crystal & symmetry & system & functional & remark & gallium-69 contact hyperfine constant [MHz] & ⁶⁹Ga anisotropic hyperfine parameter b (A∥ = a + 2b) [MHz] \\
\hline
wurtzite GaN & P63mc & Co on Ga's site, charge 0, spin 2, about Cs symmetry, nucleus: Ga with 4 N at 1.94 to 1.96 Å, 3.18 Å from the atom with the most spin, mean of 2 alike & r2SCAN on HSE06 geometries & the isotropic part lacks core polarization; in a test radical the isotropic part was over 25% off the all-electron value & -1.80 & 1.02 \\